r2SCAN gives ScAl3C3 in P63/mmc a G of 151 GPa, a Young's modulus of 352 GPa, a Poisson ratio of 0.17, a theoretical density of 3.32 g/cc, a bulk modulus (K) of 176 GPa and an A^U of 0.04.
r2SCAN gives Ti6Cr7 in R-3m a G of 37.8 GPa, a Young's modulus of 104 GPa, a Poisson ratio of 0.38, a theoretical density of 6.01 g/cc, a bulk modulus (K) of 144 GPa and an A^U of 1.2.
r2SCAN predicts that La8Al in I4/mmm has a G of 12.7 GPa, a Young's modulus of 33.1 GPa, a Poisson ratio of 0.30, a theoretical density of 6.16 g/cc, a bulk modulus (K) of 27.5 GPa and an A^U of 2.0.
r2SCAN predicts that La2Ir3Al9 in Cmcm has a G of 81.9 GPa, a Young's modulus of 203 GPa, a Poisson ratio of 0.24, a theoretical density of 7.46 g/cc, a bulk modulus (K) of 128 GPa and an A^U of 0.09.
r2SCAN+rVV10 predicts that Mn4SnTe8 in R-3m has a G of 16.6 GPa, a Young's modulus of 41.8 GPa, a Poisson ratio of 0.26, a theoretical density of 5.97 g/cc, a bulk modulus (K) of 28.3 GPa and an A^U of 1.1.
r2SCAN gives Y3Si6N11 in P4bm a G of 102 GPa, a Young's modulus of 251 GPa, a Poisson ratio of 0.23, a theoretical density of 4.12 g/cc, a bulk modulus (K) of 153 GPa and an A^U of 0.44.
r2SCAN+rVV10 gives C3H6O2 in P21/c a G of 4.9 GPa, a Young's modulus of 12.8 GPa, a Poisson ratio of 0.32, a theoretical density of 1.36 g/cc, a bulk modulus (K) of 11.0 GPa and an A^U of 1.4.
r2SCAN predicts that TaPd7 in I4/mmm has a G of 78.4 GPa, a Young's modulus of 208 GPa, a Poisson ratio of 0.33, a theoretical density of 12.7 g/cc, a bulk modulus (K) of 198 GPa and an A^U of 0.48.
r2SCAN predicts that Ni21SnB20 in Pm-3m has a G of 98.8 GPa, a Young's modulus of 256 GPa, a Poisson ratio of 0.30, a theoretical density of 7.18 g/cc, a bulk modulus (K) of 210 GPa and an A^U of 0.12.
r2SCAN predicts that ZnCrN2 in I-42d has a G of 75.1 GPa, a Young's modulus of 198 GPa, a Poisson ratio of 0.32, a theoretical density of 5.39 g/cc, a bulk modulus (K) of 184 GPa and an A^U of 0.62.
r2SCAN+rVV10 gives Cs2PtCl4 (cesium tetrachloroplatinate) in P4/mmm a G of 7.7 GPa, a Young's modulus of 19.3 GPa, a Poisson ratio of 0.26, a theoretical density of 4.02 g/cc, a bulk modulus (K) of 12.6 GPa and an A^U of 0.64.
r2SCAN gives BaRuInGa2 in P4/mmm a G of 40.9 GPa, a Young's modulus of 104 GPa, a Poisson ratio of 0.27, a theoretical density of 6.73 g/cc, a bulk modulus (K) of 75.7 GPa and an A^U of 2.6.
r2SCAN+rVV10 predicts that Sn2BiAs in R-3m has a G of 24.5 GPa, a Young's modulus of 65.0 GPa, a Poisson ratio of 0.33, a theoretical density of 7.98 g/cc, a bulk modulus (K) of 62.4 GPa and an A^U of 3.6.
r2SCAN predicts that ScZr4Co5 in P4/mmm has a G of 69.2 GPa, a Young's modulus of 175 GPa, a Poisson ratio of 0.27, a theoretical density of 7.14 g/cc, a bulk modulus (K) of 125 GPa and an A^U of 0.01.
r2SCAN+rVV10 gives InAl3Te4 in P63mc a G of 15.3 GPa, a Young's modulus of 38.0 GPa, a Poisson ratio of 0.24, a theoretical density of 4.54 g/cc, a bulk modulus (K) of 21.8 GPa and an A^U of 1.9.
r2SCAN predicts that La2Sc2Si2C in I4/mmm has a G of 52.3 GPa, a Young's modulus of 127 GPa, a Poisson ratio of 0.22, a theoretical density of 4.52 g/cc, a bulk modulus (K) of 73.0 GPa and an A^U of 0.70.